DFT results

* ScNiRhIn (space group F-43m): DFT-r2SCAN volume-specific absorption cross-section σ$_{abs}$/V of a small sphere in H₂O (400–700 nm) 17 μm²/μm³, volume-specific absorption cross-section σ$_{abs}$/V of a small sphere in H₂O (700–1350 nm) 7.3 μm²/μm³
* Ba3Rh2Ga4 (space group C2/m): DFT-r2SCAN volume-specific absorption cross-section σ$_{abs}$/V of a small sphere in H₂O (400–700 nm) 22 μm²/μm³, volume-specific absorption cross-section σ$_{abs}$/V of a small sphere in H₂O (700–1350 nm) 7.2 μm²/μm³
* Ca$_2$RhPdN (space group P4/mmm): DFT-r2SCAN volume-specific absorption cross-section σ$_{abs}$/V of a small sphere in H₂O (400–700 nm) 30 μm²/μm³, volume-specific absorption cross-section σ$_{abs}$/V of a small sphere in H₂O (700–1350 nm) 5.7 μm²/μm³
* Ag$_5$SeF$_2$ (space group Cm): DFT-r2SCAN volume-specific absorption cross-section σ$_{abs}$/V of a small sphere in H₂O (400–700 nm) 17 μm²/μm³, volume-specific absorption cross-section σ$_{abs}$/V of a small sphere in H₂O (700–1350 nm) 4.0 μm²/μm³
* V$_6$RhSn (space group Pm$\bar{3}$): DFT-r2SCAN volume-specific absorption cross-section σ$_{abs}$/V of a small sphere in H₂O (400–700 nm) 11 μm²/μm³, volume-specific absorption cross-section σ$_{abs}$/V of a small sphere in H₂O (700–1350 nm) 2.8 μm²/μm³
* Ni$_2$AuAl (space group P4/mmm): DFT-r2SCAN volume-specific absorption cross-section σ$_{abs}$/V of a small sphere in H₂O (400–700 nm) 24 μm²/μm³, volume-specific absorption cross-section σ$_{abs}$/V of a small sphere in H₂O (700–1350 nm) 4.9 μm²/μm³
* Nb$_2$PdCu (space group P4/mmm): DFT-r2SCAN volume-specific absorption cross-section σ$_{abs}$/V of a small sphere in H₂O (400–700 nm) 16 μm²/μm³, volume-specific absorption cross-section σ$_{abs}$/V of a small sphere in H₂O (700–1350 nm) 3.7 μm²/μm³
* ZrMnAu$_4$ (space group P4/mmm): DFT-r2SCAN volume-specific absorption cross-section σ$_{abs}$/V of a small sphere in H₂O (400–700 nm) 15 μm²/μm³, volume-specific absorption cross-section σ$_{abs}$/V of a small sphere in H₂O (700–1350 nm) 6.3 μm²/μm³
* Y$_5$ZnSi$_2$ (space group I4/mcm): DFT-r2SCAN volume-specific absorption cross-section σ$_{abs}$/V of a small sphere in H₂O (400–700 nm) 24 μm²/μm³, volume-specific absorption cross-section σ$_{abs}$/V of a small sphere in H₂O (700–1350 nm) 7.5 μm²/μm³
* Nb$_{12}$Au$_3$Al (space group Pmmm): DFT-r2SCAN volume-specific absorption cross-section σ$_{abs}$/V of a small sphere in H₂O (400–700 nm) 11 μm²/μm³, volume-specific absorption cross-section σ$_{abs}$/V of a small sphere in H₂O (700–1350 nm) 3.2 μm²/μm³
* Y$_4$MgAu$_5$ (space group P4/mmm): DFT-r2SCAN volume-specific absorption cross-section σ$_{abs}$/V of a small sphere in H₂O (400–700 nm) 32 μm²/μm³, volume-specific absorption cross-section σ$_{abs}$/V of a small sphere in H₂O (700–1350 nm) 5.1 μm²/μm³
* YPd$_7$Si$_2$ (space group I4/mmm): DFT-r2SCAN volume-specific absorption cross-section σ$_{abs}$/V of a small sphere in H₂O (400–700 nm) 14 μm²/μm³, volume-specific absorption cross-section σ$_{abs}$/V of a small sphere in H₂O (700–1350 nm) 6.5 μm²/μm³